CH4 on the Al-terminated (110) surface of Al3Ta by r2SCAN+rVV10//rev-vdW-DF2 (remark: the same calculation in rev-vdW-DF2 missed its lab check) -> Ead (negative = bound) -0.14 eV
the reaction NH2* → NH* + H* on Al-terminated θ-CuAl2(001) by harmonic transition-state theory on optB88-vdW//rev-vdW-DF2 (remark: the same calculation in rev-vdW-DF2 missed its lab check on barriers) -> log10 kf(200 °C) in s⁻¹ 2.8, log10 kf(300 °C) in s⁻¹ 4.6, log10 kf(400 °C) in s⁻¹ 6.0, log10 kb (s⁻¹ per site, unit coverages) at 300 °C 0.6
decomposition of surface-bound SiI2OH to surface-bound SiI2 and OH on silicon-terminated tetragonal WSi2(112) by harmonic transition-state theory on r2SCAN+rVV10//rev-vdW-DF2 (remark: the same calculation in rev-vdW-DF2 missed its lab check on barriers; no saddle, as the path falls straight to the products) -> log10 kf(200 °C) in s⁻¹ 11.5, log10 kf(300 °C) in s⁻¹ 11.7, log10 kf(400 °C) in s⁻¹ 11.8
amorphous Si3N4, reaction Si-N + H2S → Si-SH + H-N of one molecule with one Si-N bond, mean over 3 typical bonds by rev-vdW-DF2 on r2SCAN+rVV10 geometries (remark: barely checked against measurements; a learned potential made the glass; probably about 0.2 eV too low, to judge by coupled cluster on molecules; many such bonds gave no path; at some sites the attacked bond doesn't fully break; at some sites the search may have missed a lower form; at some sites a higher saddle may lie on the way; at some sites it includes the molecule's move from another atom, where it may react more easily) -> Ea (from the molecule's lowest state next to the bond) 0.95 eV
aqueous conversion of [Zn(C2H3O2)(OH)(H2O)3] (trigonal bipyramidal, singlet, ligand bound by 1 carboxyl O) to [Zn(C2H3O2)(OH)(H2O)] (tetrahedral, singlet, ligand bound by 2 carboxyl O), balanced by liquid water; ligand, in any protonation state: acetate by LC-ωPBE-D3(BJ)/SMD//B3LYP-D4 with no outer waters (remark: not checked against measurements) -> Gibbs energy change under standard-state conditions at 25 °C -1.3 kJ mol⁻¹
Ca-doped Sr2TiO4 (Ruddlesden-Popper phase, 1 Sr replaced per 4 formula units), stress-free, space group Cm, the ideal Ruddlesden-Popper cell's axes a ≤ b by DFT-PBEsol (remark: not checked against measurements; the cell is polar, so this may be a frozen ferroelectric's response; includes local shifts around the defects) -> P_ionic from formal oxidation states 4.6 μC/cm²
B2H6 adsorbed on bare bixbyite Y2O3(111), coverage 0.52 per nm², intact by rev-vdW-DF2//r2SCAN+rVV10 (remark: not checked against measurements; at best metastable, as a reacted form is lower in r2SCAN+rVV10) -> energy of adsorption, negative when adsorption is favorable -0.59 eV
gaseous IrF6, name: iridium hexafluoride by binary-encounter-Bethe (BEB) theory on Hartree-Fock orbitals with an ωB97M-V threshold (remark: not checked against measurements; its ionization threshold is unsure; Hartree-Fock's electronic state may differ from DFT's) -> Maxwellian electron-impact ionization rate coefficient at Te = 2 eV 1.9e-17 m³/s, Maxwellian electron-impact ionization rate coefficient at Te = 3 eV 3e-16 m³/s, Maxwellian electron-impact ionization rate coefficient at Te = 5 eV 3.6e-15 m³/s, Maxwellian electron-impact ionization rate coefficient at Te = 10 eV 3.2e-14 m³/s
the aqueous cleavage of the Si-C bond of Si(CH2SiH3)2(OH)-CH2SiH3 (a cluster model of SiC or SiCO) by HF2⁻, 3 further explicit waters, etchant at 1 mol/L, associative path by PBE0-D3(BJ)/SMD//B3LYP-D4 (remark: this method missed its lab check) -> reactant-complex free energy at 25 °C, referenced to the free reactants 18.5 kJ mol⁻¹, relative Gibbs energy of TS1 (Si-F formation, 25 °C, separated reactants taken as zero) 86.0 kJ mol⁻¹, free energy of the adduct intermediate relative to the isolated reactants at 25 °C 69.9 kJ mol⁻¹, Gibbs free energy of TS2 (Si–C bond cleavage with H transfer) relative to the separated reactants at 25 °C 156.8 kJ mol⁻¹, Gibbs energy ΔG of the post-reactive complex relative to the reactants at infinite separation (25 °C) -65.4 kJ mol⁻¹
Zn_Hf defect near the interface between amorphous HfO2 and the amorphous InGaZn4O7 beneath it, interface 1, depth 1.0 Å into a-HfO2, 5 oxygen neighbors by DFT-HSE06 (remark: one site in one model; the glass itself may hold the carrier; this method missed its lab check) -> defect level (0/-2) above EV of a-InGaZn4O7 1.67 eV, trap level (0/-2) below EC of a-InGaZn4O7 0.80 eV, defect level (0/-2) above EV of a-HfO2 1.40 eV, trap level (0/-2) below EC of a-HfO2 4.15 eV
Re on Hf's site beside a vacancy of S in free-standing monolayer 1T-HfS2 by r2SCAN+rVV10 (remark: not checked against measurements) -> formation energy when neutral (from hcp Re, hcp Hf and α-S) 7.95 eV
adsorption structure of B2H6 on bare, non-hydroxylated m-ZrO2(-111), adsorbed as the whole molecule, 0.75 per square nanometre by r2SCAN+rVV10 (remark: at best metastable, as a reacted form is lower in r2SCAN+rVV10) -> length of the shortest adsorbate-to-surface H-Zr bond 2.38 Å, largest B-H bond length change upon adsorption 0.011 Å
Cl-atom loss on electron ionization of gaseous TaCl2 (products: TaCl⁺ + Cl + 2 e⁻) by ωB97M-V//ωB97X-D3(BJ) (remark: not checked against measurements; a ground state's spin is unsure) -> Eth (thermochemical, 0 K) 12.53 eV
loss of one O atom from adsorbed CO2 to the W(110) surface, leaving CO* and O* by rev-vdW-DF2 (remark: not checked against measurements) -> ΔE_rxn (species adsorbed separately) -1.52 eV
MgAlSi (Pnma) by LAK (remark: not checked against measurements) -> specific Sharvin conductance, (111) plane 0.553 ×10¹⁵ S/m², direction-averaged specific Sharvin conductance 0.492 ×10¹⁵ S/m²
a-Al2O3 slab with 7.2 surface OH per nm², reaction Hthd → thd* + H* (by O-H scission; Hthd = 2,2,6,6-tetramethyl-3,5-heptanedione (enol)), 2.22 nm² surface unit cell by rev-vdW-DF2//r2SCAN+rVV10 (remark: not checked against measurements; one patch of a glass that a learned potential made; the slab has a lower form) -> reaction energy from the separated reactants to the adsorbed products -0.44 eV